Simulation summary

AgCuS in Pnma, no. 62 by PBE -> lattice constant a 8.336 Å, lattice constant b 4.024 Å, lattice constant c 6.640 Å
SrCaO₂ in R-3m, no. 166, As_O defect, substituted fraction x = 1/14 by r2SCAN -> lattice constant a 3.613 Å, lattice constant c 17.52 Å, mean distance from the doped site to its 6 nearest neighbours 2.800 Å, change in volume per atom 6.218 %
CoNiSi₄ in R-3m, no. 166 by PBEsol -> lattice constant a 3.769 Å, lattice constant c 18.51 Å, density 5.032 g/cm³, mean distance to the nearest neighbour 2.291 Å, shortest distance between two atoms 2.276 Å
TaMoN₂ in P-3m1, no. 164 by PBEsol -> lattice constant a 2.867 Å, lattice constant c 5.728 Å, density 12.42 g/cm³, mean distance to the nearest neighbour 2.184 Å, shortest distance between two atoms 2.179 Å
HfZrN2 in Pm, C substituting for N (site 2 of 6), 8.33% C by r2SCAN -> lattice constant a 5.596 Å, lattice constant b 3.228 Å, lattice constant c 7.911 Å, mean distance from the doped site to its 6 nearest neighbours 2.267 Å, change in volume per atom 0.633 %
HfTiSn₂S₈ in C2/m, no. 12, N_S defect (next to 1 Hf and 2 Sn), 6.25% N doping by PBEsol -> lattice constant a 12.45 Å, lattice constant b 7.175 Å, lattice constant c 6.915 Å, mean distance from the doped site to its 3 nearest neighbours 2.091 Å, change in volume per atom -3.008 %
CaCdBiF in P4/nmm, Sn substituting for Bi, 1 in 8 by r2SCAN -> lattice constant a 4.352 Å, lattice constant c 9.577 Å, mean distance from the doped site to its 4 nearest neighbours 2.896 Å, change in volume per atom -0.396 %
PtPdGe₂ in Pmc2₁, no. 26 by PBEsol -> lattice constant a 3.642 Å, lattice constant b 6.141 Å, lattice constant c 5.713 Å, density 11.61 g/cm³, mean distance to the nearest neighbour 2.484 Å, shortest distance between two atoms 2.473 Å